{"formula": "neutral F loss channel in DEA to gaseous HfF4(PH3) leaving HfF3(PH3)⁻ as a loosely bound complex", "xc": "CCSD(T)//ωB97X-D3(BJ)", "remark": "not checked against measurements", "thermochemical threshold energy at 0 K [eV]": 5.92}
{"formula": "*HCOOH → *CHOH + *O on Mo(321) predosed with chlorine to 7.2 atoms nm⁻²", "case": "periodic surface cell of 1.11 square nanometres", "xc": "harmonic transition-state theory on RPBE//rev-vdW-DF2", "remark": "the layer rearranges into a higher form than its reference, and a lower one may exist; any barrier to entering the layer is left out", "log10 of the reaction probability per collision from the gas (300 °C, if the layer doesn't block it)": -11.6}
{"formula": "non-crystalline In-Zn oxide of metal composition In:Zn = 1:5", "case": "O atom (bonded to 1 In and 3 Zn; 3.01 Å from the defect) at an O vacancy holding two H (charge +2; as one H on metal and a hydroxyl; the missing O was bonded to 2 In and 2 Zn; nearest metals Zn at 1.9 Å, Zn at 1.9 Å, In at 2.6 Å, In at 2.9 Å and Zn at 3.3 Å)", "xc": "HSE06 on r2SCAN geometries", "remark": "such values missed their lab check; a learned potential made the glass", "quadrupole coupling C_Q of ¹⁷O [MHz]": -3.08}
{"formula": "clean (110) surface of tungsten", "case": "surface W atom (bonded to 10 W, and to Cl of the adsorbate; 0.1 Å above the adsorbate-free surface's top heavy atom; one of 2 alike) beside intact adsorbed Si(nPr)Cl3, surface coverage 0.88 nm⁻²", "xc": "r2SCAN+rVV10", "remark": "at best metastable, as a reacted form is lower", "shortest bond length W-W [Å]": 2.72, "longest bond length W-W [Å]": 3.17, "bond length W-Cl (to the adsorbate) [Å]": 2.75}
{"formula": "near-interface Sn_Ga in an a-HfO2/a-InGaZnO4 stack", "case": "z = 6.2 Å into a-InGaZnO4 (z = 0 at interface 1), bonding neighbors: 4 O", "xc": "HSE06", "remark": "one site in one model", "net spin moment (charge state +1) [μB]": 0.00, "length of the Sn atom's shortest bond, to O (charge state +1) [Å]": 1.934, "intrinsic atomic orbital (IAO) charge of the Sn atom (charge state +1) [e]": 1.75}
{"formula": "amorphous In-Ga-Zn oxide (In:Ga:Zn = 1:1:2)", "case": "Zn atom (bonded to 3 O; to 4 O without the defect; 2.51 Å from the defect) at an O vacancy holding one H (charge +1; as H on metal; the missing O was bonded to 1 Ga and 2 Zn; nearest metals Ga at 1.9 Å, Zn at 1.9 Å, Zn at 2.5 Å, Ga at 3.3 Å and Zn at 3.4 Å)", "xc": "r²SCAN", "remark": "not checked against measurements; a learned potential made the glass; without the cell's charged background, about 0.2 eV higher per unit of positive charge; with the core hole its sign may differ", "initial-state Zn 1s binding-energy shift (relative to its element's mean in the defect-free film) [eV]": 1.44, "initial-state Zn 1s binding-energy shift (relative to the same atom without the defect) [eV]": 1.40}
{"formula": "β-Si3N4(0001) functionalized with NH2 at 6.0/nm² and NH at 6.0/nm²", "case": "band of the symmetric Hf-N stretch of NH2 bonded to Hf (one mode per cell) at the reacting site after the step N-Hf(NH2)(NEtMe)2* + NH3 → N-Hf(NH2)2(NEtMe)* + HNEtMe (earlier: Hf(NEtMe)4 binds at N-H and loses NEtMe as HNEtMe, then NH3 replaces the grafted group's NEtMe with NH2, releasing HNEtMe), slab model with a cell area of 1.5 nm²", "xc": "rev-vdW-DF2", "remark": "such values missed their lab check in r2SCAN+rVV10; the product may have lower forms; less sure, as it couples to atoms that were held", "harmonic wavenumber [cm-1]": 579}
{"formula": "the reaction IrCl(CO)3* → IrCl(CO)2* + CO* on Al/Ir-terminated IrAl(110) precovered with 7.8 H per nm²", "case": "1.02 nm² cell", "xc": "r2SCAN+rVV10//rev-vdW-DF2", "remark": "the same calculation in rev-vdW-DF2 missed its lab check on clean surfaces' barriers; the layer rearranges into a higher form than its reference, and a lower one may exist; further bonds break past the saddle", "energy of the transition state relative to the gas-phase reactant [eV]": -3.17, "energy of the transition state less that on the clean surface, both relative to the gas [eV]": 0.17}
{"formula": "a-GeS2", "case": "one triplet O2 molecule, at one cell's bottleneck, in a ring of 9 Ge and 9 S atoms, centred 2.48 Å from the nearest atom of the undisturbed glass, closest contact O to S 3.00 Å", "xc": "transition-state theory on r2SCAN+rVV10", "remark": "not checked against measurements; a learned potential made the glass; the search can miss sites where the gas takes an electron or reacts; the top is approximate, as no saddle converged; uncertain by an order of magnitude or more; a real film may be far more permeable", "log10 of the permeability in mol/(m s Pa) (that cell's, dilute gas, 25 °C)": -17.1, "log10 of the permeability in mol/(m s Pa) (that cell's, dilute gas, 200 °C)": -16.0, "log10 of the permeability in mol/(m s Pa) (that cell's, dilute gas, 400 °C)": -15.4}
{"formula": "fluorinated m-HfO2(-111) (18.3 F/nm²)", "case": "one impact of a neutral 50 eV Ar atom, normal incidence, aimed 0.1 Å from the highest atom (F), path passing 0.08 Å from F 1.8 Å above the top and 0.69 Å from Hf at the top, slab at 0 K, depth below the host's highest atom (negative above)", "xc": "r2SCAN molecular dynamics", "remark": "one trajectory, not a mean", "gain in potential energy (at 0.8 fs) [eV]": 0.00, "gain in potential energy (at 5 fs) [eV]": 0.15, "gain in potential energy (at 9.2 fs) [eV]": 2.14, "gain in potential energy (at 13.7 fs) [eV]": 13.83, "gain in potential energy (at 17.1 fs) [eV]": 22.82, "gain in potential energy (at 22.4 fs) [eV]": 26.26}
{"formula": "amorphous indium magnesium zinc oxide (In:Mg:Zn = 3:1:2 in atomic ratio) with interstitial hydrogen", "xc": "HISS", "remark": "a learned potential made the glass; leaves out levels buried in the valence band", "standard deviation over sites of the filled Kohn-Sham level of H (charge -1) [eV]": 0.15}
{"formula": "the reaction SiHCl3* → SiHCl2* + Cl* on Si-terminated tetragonal MoSi2(112) precovered with 2.4 (CH3)3CN per nm²", "case": "1.65 nm² cell", "xc": "RPBE//rev-vdW-DF2", "remark": "not checked against measurements; the layer rearranges into a higher form than its reference, and a lower one may exist", "reaction energy (each species adsorbed separately) [eV]": 0.11}
{"formula": "a-InGaZnO (In:Ga:Zn = 3:1:1)", "case": "O atom (bonded to 2 In, 1 Ga and 1 Zn; 3.67 Å from the defect) at an O vacancy with one H 2.9 Å away (charge -1; as H on metal; the missing O was bonded to 2 In, 1 Ga and 1 Zn; the metals nearest to the vacant site are In at 1.4 Å, Ga at 1.7 Å, In at 2.5 Å, Zn at 2.5 Å and In at 3.6 Å)", "xc": "r²SCAN", "remark": "not checked against measurements; a learned potential made the glass; metals trap two of the electrons, and in HSE06 such forms are almost never as stable as charge +1; without the cell's charged background, about 0.2 eV higher per unit of positive charge; with the core hole its sign may differ", "initial-state O 1s binding-energy shift (relative to its element's mean in the defect-free film) [eV]": 0.28, "initial-state O 1s binding-energy shift (relative to the same atom without the defect) [eV]": 0.06}
{"formula": "amorphous In-Ga-Zn oxide (In:Ga:Zn = 1:3:2)", "case": "Zn atom (bonded to 4 O; 3.62 Å from the defect) at an O vacancy holding two H (charge 0; as two H on metals; the missing O was bonded to 2 Ga and 2 Zn; nearest metals Zn at 1.9 Å, Ga at 2.0 Å, Ga at 2.1 Å, Zn at 2.4 Å and Zn at 3.4 Å)", "xc": "LAK on r2SCAN geometries", "remark": "such values missed their lab check; a learned potential made the glass", "quadrupole coupling C_Q of ⁶⁷Zn [MHz]": 25.0}
{"formula": "non-crystalline Ga-Zn oxide of metal composition Ga:Zn = 5:1", "case": "Ga atom (neighbours O at 1.79, 1.84, 1.84 and 1.89 Å; nearest metal Ga at 2.83 Å), quenched structure 8, no defects", "xc": "r2SCAN ΔSCF", "remark": "not checked against measurements; a learned potential made the glass", "core-level Ga 2p binding-energy shift (relative to its element's mean in the defect-free film) [eV]": -0.36}
{"formula": "the gas-phase reaction RuHI2 → RuI + HI", "xc": "transition-state theory on CCSD(T)//PBE0-D3(BJ)", "remark": "not checked against measurements; the saddle lies below the separated products; spin-orbit coupling is treated only roughly; the program warned about an electronic state", "log10 of the high-pressure rate constant in s⁻¹ (400 °C)": -0.6}